Calculations on Au_{Hf} in monoclinic hafnium dioxide (charge +2, spin 1/2, about C1 symmetry, nucleus: Hf with 7 O at 2.02 to 2.24 Å, 2.15 Å from the atom with the most spin) with DD-PBE0 on HSE06 geometries yield a ∫(ρ↑ − ρ↓) dV over the atom's Voronoi cell of -0.011 electrons.
Calculations on Ta_{i} in elemental silicon-I (charge 0, spin 1/2, about C3v symmetry, nucleus: Ta with 10 Si at 2.45 to 2.81 Å, part of the defect and with the most spin) with hybrid DFT (HSE06) (remark: sensitive to the k-mesh) yield a ∫(ρ↑ − ρ↓) dV over the atom's Voronoi cell of 0.357 electrons, a PAW-sphere s spin population of the atom of 0.054 electrons and a d-orbital spin population in the atom's PAW sphere of 0.292 electrons.
Calculations on F on C's site next to interstitial O in 4H-SiC in P63mc (4H polytype, charge 0, spin 1/2, on the quasi-cubic site of C, about Cs symmetry, nucleus: F with 2 Si at 1.77 Å, part of the defect, 1.77 Å from the atom with the most spin) with r²SCAN on HSE06 geometries (remark: probably depends on the cell's size) yield a ∫(ρ↑ − ρ↓) dV over the atom's Voronoi cell of 0.018 electrons.
With DD-PBE0 on HSE06 geometries, we obtain for B on Si's site next to interstitial Cu in α-quartz SiO2 in P3221 (charge -1, spin 1/2, about C2 symmetry, nucleus: Cu with 2 O at 2.07 Å and 1 Si at 2.34 Å, part of the defect and with the most spin) (remark: this charge is never the stable one) a ∫(ρ↑ − ρ↓) dV over the atom's Voronoi cell of 0.327 electrons.
With DD-PBE0 on HSE06 geometries, we obtain for the (H_{i} + H_{i}) complex in beta-trisilicon tetranitride (charge -1, spin 1/2, about Cs symmetry, nucleus: Si with 4 N at 1.71 to 1.73 Å, 3.13 Å from the atom with the most spin, mean of 2 alike) (remark: this charge is never the stable one) a ∫(ρ↑ − ρ↓) dV over the atom's Voronoi cell of 0.022 electrons.
With r²SCAN on HSE06 geometries, we obtain for the (F_{i} + V_{Ge}) complex in zinc blende Si0.5Ge0.5 in F-43m, No. 216 (an ordered alloy, charge -1, spin 1, about Cs symmetry, nucleus: Si with 4 Ge at 2.40 to 2.42 Å, 2.42 Å from the atom with the most spin, mean of 2 alike, the lower in isotropic coupling's size of 2 such) a ∫(ρ↑ − ρ↓) dV over the atom's Voronoi cell of 0.051 electrons.
Calculations on V_{As} in cubic gallium(III) arsenide (charge +2, spin 1/2, about C3v symmetry, nucleus: Ga with 4 As at 2.45 to 2.46 Å, 7.83 Å from the atom with the most spin, mean of 6 alike) with DD-PBE0 on HSE06 geometries (remark: this charge is never the stable one) yield a ∫(ρ↑ − ρ↓) dV over the atom's Voronoi cell of 0.002 electrons.